First-principles data

With r2SCAN on r2SCAN+rVV10 geometries, we obtain for a surface Ti atom (bonded to 5 N, and to F of the adsorbate; 0.2 Å above the adsorbate-free surface's top heavy atom; one of 3 alike) beside reacted ClF3 (split into Cl (on Ti) and 3 × F (on Ti)) on bare TiN(100) (coverage 0.86 per nm²) (remark: other products may be lower) a Bader effective charge of titanium in the ground state of 2.06 e and an atoms-in-molecules (AIM) charge on Ti with the core vacancy present and its charge counted of 1.70 e.